When the (100) surface of La3Zn2Ga (space group Cmmm) (5.2 Å film) is calculated with r2SCAN meta-GGA, the average distance from each atom to its closest neighbor is 3.108 Å, the film thickness (nucleus to nucleus) is 3.819 Å and the shortest interatomic contact is 3.075 Å.
We ran r2SCAN meta-GGA on a (110) slab of Ga2 Mn1 O4 (space group C2/m) (14.3 Å thick layer) (remark: not the ground state) and found that its surface energy σ is 1.09 J m-2.
When As1 In2 Na2 P1 (space group P-1) is calculated with HSE06 hybrid DFT, the mean bond length at the As site for 7-fold coordination is 2.926 Å.
We ran HISS on Ag1 Mg3 Sr4 (space group P4/mmm) and found that its near-Fermi-level density of states (DOS, window half-width ≈ 0.2 eV) is 0.718 states/eV per atom.
We ran SOGGA on Cu incorporated on the Au sublattice in Au1 Ca1 Pd1 (space group C2/m) (sublattice concentration 1/12) and found that its near-Fermi-level density of states (DOS, window half-width ≈ 0.4 eV) is 0.365 states/eV per atom.
We ran HSE06 hybrid DFT on Rh incorporated on the Lu sublattice in Lu1 O4 Ta1 (space group P2/c) (sublattice concentration 1/4) (remark: doubtful: the result may have an error that comes from the set-up or the analysis) and found that its mean distance between the dopant and its 8 nearest neighbours is 2.341 Å.
When a (010) slab of Co2 Ni2 Ru3 (space group Cm) (6.4 Å thick layer) is calculated with DFT (PBEsol), the surface energy σ is 2.99 J m-2.
We ran r2SCAN meta-GGA on a (100) slab of Ge1 La2 Pd2 (space group P4/mbm) (11.3 Å thick layer) and found that its work function Φ is 2.68 eV.